According to HSE06 on r2SCAN geometries, an O atom (bonded to 1 In and 2 Ga; 3.53 Å from the defect) at interstitial H (charge -1; as a hydroxyl; nearest metals Ga at 2.3 Å, Ga at 2.7 Å, Ga at 2.7 Å, Ga at 2.7 Å and In at 2.8 Å) in amorphous indium gallium oxide with an atomic In:Ga ratio of 1:5 (remark: such values missed their lab check; a learned potential made the glass; metals trap two of the electrons, and in HSE06 such forms are almost never as stable as charge +1; includes a lasting rearrangement of the glass) has a ¹⁷O NMR quadrupolar coupling parameter C_Q of 6.00 MHz. According to DFT (r2SCAN), an O atom (bonded to 4 Zn; 2.90 Å from the defect) at an O vacancy holding one H (charge +1; as H on metal; the missing O was bonded to 1 In and 3 Zn; nearest metals Zn at 1.7 Å, Zn at 2.2 Å, In at 2.2 Å, Zn at 2.5 Å and Zn at 3.2 Å) in amorphous indium zinc oxide with an atomic In:Zn ratio of 1:3 (remark: such values missed their lab check; a learned potential made the glass) has a ¹⁷O NMR quadrupolar coupling parameter C_Q of -2.71 MHz and an EFG asymmetry parameter η of 0.78. According to DFT (r2SCAN), an O atom (bonded to 3 In; 2.98 Å from the defect) at an O vacancy with one H 2.0 Å away (charge -1; as H on metal; the missing O was bonded to 1 In, 1 Ga and 1 Zn; the metals nearest to the vacant site are Zn at 1.6 Å, Ga at 1.7 Å, In at 2.3 Å, Zn at 3.4 Å and In at 3.4 Å) in amorphous In-Ga-Zn oxide (In:Ga:Zn = 5:1:6) (remark: such values missed their lab check; a learned potential made the glass; it may ionize in a larger cell; metals trap two of the electrons, and in HSE06 such forms are almost never as stable as charge +1; the sign means little, as η is near 1) has a ¹⁷O NMR quadrupolar coupling parameter C_Q of 3.39 MHz and an EFG asymmetry parameter η of 0.90. According to HSE06 on r2SCAN geometries, an O atom (bonded to 2 In and 2 Zn; 3.29 Å from the defect) at an O vacancy holding one H (charge +1; as H on metal; the missing O was bonded to 2 In and 2 Zn; nearest metals Zn at 1.9 Å, In at 2.1 Å, In at 2.2 Å, Zn at 2.7 Å and Zn at 3.4 Å) in amorphous indium zinc oxide with an atomic In:Zn ratio of 1:2 (remark: such values missed their lab check; a learned potential made the glass; includes a lasting rearrangement of the glass) has a ¹⁷O NMR quadrupolar coupling parameter C_Q of 2.36 MHz. At the HSE06 on r2SCAN geometries level, an O atom (bonded to 2 In and 1 Ga; 3.80 Å from the defect) at an O vacancy holding one H (charge +1; as H on metal; the missing O was bonded to 2 In and 1 Ga; nearest metals Ga at 1.9 Å, In at 2.1 Å, In at 2.2 Å, In at 3.4 Å and In at 3.6 Å) in amorphous indium gallium oxide with an atomic In:Ga ratio of 2:1 (remark: such values missed their lab check; a learned potential made the glass) shows a ¹⁷O NMR quadrupolar coupling parameter C_Q of 5.04 MHz. At the DFT (r2SCAN) level, an O atom (bonded to 1 Ga and 3 Zn; 2.93 Å from the defect) at interstitial H (charge -1; as H on metal; nearest metals Ga at 1.6 Å, Ga at 2.4 Å, Zn at 3.0 Å, Zn at 3.2 Å and Zn at 3.3 Å) in amorphous Ga-Zn oxide (Ga:Zn = 1:2) (remark: such values missed their lab check; a learned potential made the glass; usually not the lowest form at this charge; includes a lasting rearrangement of the glass) shows a ¹⁷O NMR quadrupolar coupling parameter C_Q of -1.31 MHz and an EFG asymmetry parameter η of 0.87. At the DFT (r2SCAN) level, an O atom (bonded to 2 In, 1 Ga and 1 Zn; to 3 In and 1 Ga without the defect; 2.40 Å from the defect) at an O vacancy holding two H (charge +2; as one H on metal and a hydroxyl; the missing O was bonded to 2 Ga and 1 Zn; nearest metals Ga at 1.8 Å, Zn at 1.9 Å, Ga at 2.8 Å, Ga at 3.2 Å and In at 3.5 Å) in amorphous oxide with a metal composition of In:Ga:Zn = 10:1:1 (remark: such values missed their lab check; a learned potential made the glass; the sign means little, as η is near 1) shows a ¹⁷O NMR quadrupolar coupling parameter C_Q of -1.83 MHz and an EFG asymmetry parameter η of 0.97. According to LAK on r2SCAN geometries, an O atom (bonded to 1 In, 1 Ga and 2 Zn at 1.86 to 2.18 Å) in amorphous oxide with a metal composition of In:Ga:Zn = 2:1:3 (defect-free, quenched sample 7) (remark: such values missed their lab check; a learned potential made the glass) has a ¹⁷O NMR quadrupolar coupling parameter C_Q of 2.61 MHz. According to LAK on r2SCAN geometries, an O atom (bonded to 3 In and 1 Ga at 1.83 to 2.30 Å) in amorphous indium gallium oxide with an atomic In:Ga ratio of 3:1 (defect-free, quenched sample 6) (remark: such values missed their lab check; a learned potential made the glass) has a ¹⁷O NMR quadrupolar coupling parameter C_Q of -2.50 MHz. According to HSE06 on r2SCAN geometries, an O atom (bonded to 3 Ga; 2.77 Å from the defect) (the lower in coupling of 2 such) at interstitial H (charge -1; as H on metal; nearest metals Ga at 1.6 Å, Ga at 2.5 Å, Ga at 3.0 Å, Ga at 3.2 Å and Ga at 3.3 Å) in amorphous Ga2O3 (remark: such values missed their lab check; a learned potential made the glass; usually not the lowest form at this charge; includes a lasting rearrangement of the glass) has a ¹⁷O NMR quadrupolar coupling parameter C_Q of 6.57 MHz. According to HSE06 on r2SCAN geometries, an O atom (bonded to 1 In and 3 Zn; 3.65 Å from the defect) at interstitial H (charge +1; as a hydroxyl; nearest metals Zn at 2.5 Å, Ga at 2.5 Å, Zn at 2.5 Å, In at 2.7 Å and In at 2.7 Å) in amorphous oxide with a metal composition of In:Ga:Zn = 2:1:2 (remark: such values missed their lab check; a learned potential made the glass; includes a lasting rearrangement of the glass) has a ¹⁷O NMR quadrupolar coupling parameter C_Q of -2.12 MHz. According to LAK on r2SCAN geometries, an O atom (bonded to 3 Ga; 2.98 Å from the defect) at an O vacancy (charge +2; the missing O was bonded to 3 Ga; nearest metals Ga at 2.2 Å, Ga at 2.5 Å, Ga at 2.6 Å, Ga at 3.1 Å and Zn at 3.1 Å) in amorphous gallium zinc oxide with an atomic Ga:Zn ratio of 5:1 (remark: such values missed their lab check; a learned potential made the glass) has a ¹⁷O NMR quadrupolar coupling parameter C_Q of 5.89 MHz. At the HSE06 on r2SCAN geometries level, an O atom (of a hydroxyl; neighbours Zn at 2.04 Å (which has 4 O), Zn at 2.06 Å (4 O), In at 2.47 Å (6 O); H at 0.989 Å; 0.99 Å from the defect) at interstitial H (charge +1; as a hydroxyl; nearest metals Zn at 2.4 Å, Zn at 2.4 Å, Zn at 2.5 Å, In at 2.7 Å and Zn at 2.7 Å) in amorphous indium zinc oxide with an atomic In:Zn ratio of 1:5 (remark: such values missed their lab check; a learned potential made the glass) shows a ¹⁷O NMR quadrupolar coupling parameter C_Q of -4.11 MHz and an EFG asymmetry parameter η of 0.49. At the r2SCAN with semicore states level, an O atom (bonded to 2 Ga and 1 Zn at 1.84 to 1.96 Å) in amorphous gallium zinc oxide with an atomic Ga:Zn ratio of 2:1 (defect-free, quenched sample 5) (remark: such values missed their lab check; a learned potential made the glass) shows a ¹⁷O NMR quadrupolar coupling parameter C_Q of 5.33 MHz. According to LAK on r2SCAN geometries, an O atom (bonded to 1 Ga and 2 Zn; 3.32 Å from the defect) at interstitial H (charge -1; as a hydroxyl; nearest metals Zn at 2.2 Å, Zn at 2.3 Å, Zn at 2.4 Å, Zn at 2.5 Å and Zn at 2.8 Å) in amorphous gallium zinc oxide with an atomic Ga:Zn ratio of 1:1 (remark: such values missed their lab check; a learned potential made the glass; metals trap two of the electrons; includes a lasting rearrangement of the glass) has a ¹⁷O NMR quadrupolar coupling parameter C_Q of 4.71 MHz. According to LAK on r2SCAN geometries, an O atom (bonded to 1 In, 1 Ga and 1 Zn; to 1 In, 1 Ga and 2 Zn without the defect; 3.14 Å from the defect) at interstitial H (charge +1; as a hydroxyl; nearest metals Zn at 2.4 Å, Zn at 2.5 Å, Zn at 2.7 Å, Zn at 2.8 Å and Ga at 3.1 Å) in amorphous In-Ga-Zn oxide (In:Ga:Zn = 3:1:2) (remark: such values missed their lab check; a learned potential made the glass) has a ¹⁷O NMR quadrupolar coupling parameter C_Q of 4.79 MHz. At the r2SCAN with semicore states level, an O atom (bonded to 3 In at 2.05 to 2.20 Å) in amorphous indium zinc oxide with an atomic In:Zn ratio of 5:1 (defect-free, quenched sample 5) (remark: such values missed their lab check; a learned potential made the glass) shows a ¹⁷O NMR quadrupolar coupling parameter C_Q of 4.74 MHz. According to HSE06 on r2SCAN geometries, an O atom (bonded to 1 In and 2 Ga; 3.85 Å from the defect) at an O vacancy (charge +2; the missing O was bonded to 2 Ga and 1 Zn; nearest metals Zn at 2.0 Å, Ga at 2.3 Å, Ga at 2.6 Å, In at 3.0 Å and Ga at 3.7 Å) in amorphous oxide with a metal composition of In:Ga:Zn = 1:4:1 (remark: such values missed their lab check; a learned potential made the glass; includes a lasting rearrangement of the glass) has a ¹⁷O NMR quadrupolar coupling parameter C_Q of 2.90 MHz. At the LAK on r2SCAN geometries level, an O atom (bonded to 4 In; 3.87 Å from the defect) at interstitial H (charge +1; as a hydroxyl; nearest metals Ga at 2.5 Å, Ga at 2.6 Å, Ga at 2.6 Å, Zn at 2.7 Å and In at 2.8 Å) in amorphous In-Ga-Zn oxide (In:Ga:Zn = 2:3:1) (remark: such values missed their lab check; a learned potential made the glass) shows a ¹⁷O NMR quadrupolar coupling parameter C_Q of -1.62 MHz. At the HSE06 on r2SCAN geometries level, an O atom (bonded to 4 In; to 3 In without the defect; 2.93 Å from the defect) at an O vacancy holding one H (charge -1; as H on metal; the missing O was bonded to 2 In and 2 Zn; nearest metals In at 1.6 Å, In at 2.0 Å, Zn at 2.1 Å, Zn at 3.2 Å and Zn at 3.5 Å) in amorphous oxide with a metal composition of In:Ga:Zn = 5:1:3 (remark: such values missed their lab check; a learned potential made the glass; metals trap two of the electrons, and in HSE06 such forms are almost never as stable as charge +1) shows a ¹⁷O NMR quadrupolar coupling parameter C_Q of 1.68 MHz. According to LAK on r2SCAN geometries, an O atom (bonded to 1 In and 2 Ga; 3.47 Å from the defect) at two interstitial H from a split H2 (charge 0; as one H on metal and a hydroxyl; the metals nearest to either H are Zn at 1.7 Å, Zn at 1.7 Å, Zn at 2.3 Å, Ga at 2.4 Å and Ga at 2.6 Å) in low-density a-InGaZnO4 (ρ = 5.53 g/cm³) (remark: such values missed their lab check; a learned potential made the glass) has a ¹⁷O NMR quadrupolar coupling parameter C_Q of 4.71 MHz. According to DFT (r2SCAN), an O atom (bonded to 1 In and 2 Ga; to 2 In and 1 Ga without the defect; 3.35 Å from the defect) at interstitial H (charge -1; as a hydroxyl; nearest metals Ga at 2.5 Å, In at 2.7 Å, Ga at 3.1 Å, In at 3.2 Å and Ga at 3.2 Å) in amorphous indium gallium oxide with an atomic In:Ga ratio of 1:2 (remark: such values missed their lab check; a learned potential made the glass; the structure isn't a minimum in HSE06; metals trap two of the electrons, and in HSE06 such forms are almost never as stable as charge +1; includes a lasting rearrangement of the glass) has a ¹⁷O NMR quadrupolar coupling parameter C_Q of 5.40 MHz and an EFG asymmetry parameter η of 0.17. According to r2SCAN with semicore states, an O atom (bonded to 2 In and 1 Ga at 1.82 to 2.22 Å) in amorphous oxide with a metal composition of In:Ga:Zn = 3:2:1 (defect-free, quenched sample 7) (remark: such values missed their lab check; a learned potential made the glass; the sign means little, as η is near 1) has a ¹⁷O NMR quadrupolar coupling parameter C_Q of -4.93 MHz. At the LAK on r2SCAN geometries level, an O atom (bonded to 5 In at 2.19 to 2.46 Å) in amorphous oxide with a metal composition of In:Ga:Zn = 4:1:1 (defect-free, quenched sample 6) (remark: such values missed their lab check; a learned potential made the glass) shows a ¹⁷O NMR quadrupolar coupling parameter C_Q of 1.17 MHz. According to LAK on r2SCAN geometries, an O atom (bonded to 4 Zn; 3.20 Å from the defect) at an O vacancy holding one H (charge +1; as H on metal; the missing O was bonded to 4 Zn; nearest metals Zn at 1.8 Å, Zn at 1.9 Å, Zn at 2.6 Å, Zn at 2.7 Å and Zn at 3.1 Å) in amorphous Ga-Zn oxide (Ga:Zn = 1:5) (remark: such values missed their lab check; a learned potential made the glass) has a ¹⁷O NMR quadrupolar coupling parameter C_Q of 2.46 MHz. According to LAK on r2SCAN geometries, an O atom (bonded to 1 In, 1 Ga and 1 Zn; 3.05 Å from the defect) at an O vacancy (charge +2; the missing O was bonded to 1 In and 2 Ga; nearest metals Ga at 2.0 Å, In at 2.4 Å, Ga at 3.0 Å, Ga at 3.1 Å and Ga at 3.2 Å) in amorphous oxide with a metal composition of In:Ga:Zn = 1:2:1 (remark: such values missed their lab check; a learned potential made the glass) has a ¹⁷O NMR quadrupolar coupling parameter C_Q of 4.95 MHz. According to LAK on r2SCAN geometries, an O atom (bonded to 3 In and 1 Ga; 3.13 Å from the defect) at interstitial H (charge +1; as a hydroxyl; nearest metals Zn at 2.4 Å, In at 2.6 Å, In at 2.7 Å, In at 2.8 Å and In at 3.4 Å) in amorphous oxide with a metal composition of In:Ga:Zn = 3:1:1 (remark: such values missed their lab check; a learned potential made the glass) has a ¹⁷O NMR quadrupolar coupling parameter C_Q of 3.12 MHz. At the HSE06 on r2SCAN geometries level, an O atom (bonded to 2 In, 1 Ga and 1 Zn; 3.96 Å from the defect) at interstitial H (charge +1; as a hydroxyl; nearest metals Zn at 2.5 Å, In at 2.6 Å, Zn at 2.7 Å, Ga at 2.9 Å and Zn at 2.9 Å) in amorphous In-Ga-Zn oxide (In:Ga:Zn = 2:1:1) (remark: such values missed their lab check; a learned potential made the glass; includes a lasting rearrangement of the glass) shows a ¹⁷O NMR quadrupolar coupling parameter C_Q of -3.58 MHz.